Computed values

CuO2Sn [No. 99] by r2SCAN meta-GGA → DOS(E_F) 0.358 states/eV per atom, ⟨v_F⟩ 3.945 10⁵ m/s
AlCl3 [No. 12] by PBE+D3 → reciprocal of the direction-averaged inverse hole effective mass 1.583 m_e
BaHfZn2 [No. 123], uniaxially strained by +2% along [110], zero transverse strain by GGA-PBEsol → DOS within ~0.2 eV of E_F 0.652 states/eV per atom, ⟨v_F⟩ 4.001 10⁵ m/s, strain-induced change in total energy 3.429 meV per atom, applied uniaxial stress (σ > 0 for tension) 2.346 GPa
CoRh [No. 166], at a pressure of 12 GPa by r2SCAN meta-GGA → DOS within ~0.2 eV of E_F 1.030 states/eV per atom, ⟨v_F⟩ 4.222 10⁵ m/s, spin polarisation of the electronic states near the Fermi level -58.24 %, maximum local spin moment 2.068 μB
ScSe2Tl [No. 166], uniaxial [0001] strain of -3.6% by PET-OMat-S (machine-learned potential) → mean atomic volume 26 A^3/atom
O6TeTl6 [No. 148] by mBJ → average electron effective mass 0.57 m_e
Sb2S2Te [I4/mmm] by WC → calculated E_gap 0.0 eV
Zn2SnSiO6 [R3] by r2SCAN meta-GGA (remark: doubtful) → reciprocal of the direction-averaged inverse hole effective mass 2.110 m_e
HfSnS2Te2 [P3m1], -1% biaxial strain in the (0001) plane by PBE+D3(BJ) → unit-cell parameter a 3.755 Å, c-axis length 12.77 Å, ρ 6.566 g/cc, mean NN distance 2.683 Å, minimum first-shell distance around Hf 2.532 Å, maximum first-shell Hf–neighbour separation r_max 2.532 Å
ordered Cd0.5Zn0.5Te [No. 115], uniaxial [001] strain of -0.8% by GGA-PBE → mean atomic volume 33 A^3/atom
PtSe4Ti [No. 164] by PBE+D3(BJ) → DOS within ~0.2 eV of E_F 0.291 states/eV per atom
Cu [Im-3m] by EAM (force field) → bulk modulus B_0 126 GPa; vs experiment: Cu (Fm-3m): bulk modulus 133 GPa (typical textbook value)
AlCo2CuO4 [No. 12] by GGA-PBE → minimum first-shell distance around Al 1.870 Å, maximum first-shell Al–neighbour separation r_max 1.870 Å
L10 NiFe [P4/mmm], -1.2% biaxial strain in the (001) plane by GGA-PBEsol → DOS within ~0.2 eV of E_F 0.644 states/eV per atom, ⟨v_F⟩ 4.579 10⁵ m/s, spin polarisation of the electronic states near the Fermi level -24.43 %, maximum local spin moment 2.489 μB, strain-induced change in total energy 3.511 meV per atom, direction-averaged in-plane stress σ_ip (positive for tension) -3.714 GPa; vs experiment: unstrained Fe0.5Ni0.5 (alloy, Fm-3m): ordered moment 2.6 μB (for Fe, neutron diffraction and magnetometry)
Janus SnSSe [P3m1] by DFT-LDA (remark: doubtful: it includes the strain energy of another functional's geometry) → enthalpy of formation -0.4 eV atom⁻¹
Br2PPbSc [No. 187], at a pressure of 1.5 GPa by rVV10 → lowest optical-branch frequency at the BZ center (negative for an imaginary mode) -112.4 cm^-1
Sb2Te3 [Pnma], +3% biaxial strain in the (100) plane by DFT-LDA (remark: doubtful) → average electron effective mass 0.12 m_e
PtTiSi2 [Pmn21] by GGA-PBEsol → enthalpy of formation -0.7 eV atom⁻¹
ordered GeCd0.5Zn0.5O2 [No. 8] by GGA-PBE → reciprocal of the direction-averaged inverse hole effective mass 0.960 m_e
bcc Ni by GGA-PBE → magnetization M 0.6 μ_B/atom; vs experiment: Ni (bcc, Im-3m): saturation moment per atom 0.52 μB (film under 3.5 nm thick on GaAs(001))
Ba4InNbO8 [No. 12] by r2SCAN meta-GGA → enthalpy of formation -2.9 eV atom⁻¹
ordered Hf0.25Zr0.75O2 [No. 115], uniaxial [110] strain of -3% by PET-MAD-S 1.6 (machine-learned potential) → strain-induced change in total energy 13.65 meV per atom, applied uniaxial stress (σ > 0 for tension) -12.95 GPa
InGa2AlS6 [Cm] by MACE-MPA-0 (machine-learned potential) → enthalpy of formation -0.6 eV atom⁻¹
rocksalt PbSe [No. 225], uniaxial [110] strain of +0.8% by GGA-PBEsol → lowest optical-branch frequency at the BZ center (negative for an imaginary mode) 45.00 cm^-1
Sb4SeTe5 [Cm], at 2 GPa by DFT-LDA → calculated E_gap 0.0 eV
Cd3HgTe6Zn2 [No. 156] by GGA-PBEsol → calculated direct band gap 0.178 eV
CaO4S [No. 216], at a pressure of 3 GPa by revPBE → calculated E_gap 5.5 eV
Lu4S5O [Cm] by MACE-MPA-0+D3(BJ) (machine-learned potential) → bulk modulus B_0 82 GPa
PbCdGeS4 [I-4], -1.2% biaxial strain in the (001) plane by GGA-PBE → mean atomic volume 30 A^3/atom
strontiofluorite (F2Sr), +1% (110) biaxial strain, out-of-plane dimension fixed by GGA-PBEsol → mean NN distance 2.504 Å, minimum first-shell distance around F 2.504 Å, maximum first-shell F–neighbour separation r_max 2.515 Å
MgNb2 [No. 194] by PW91 → DOS within ~0.2 eV of E_F 0.754 states/eV per atom
Al6Co2Pt [No. 123], at a pressure of 6 GPa by SevenNet-l3i5 (machine-learned potential) → mean atomic volume 15 A^3/atom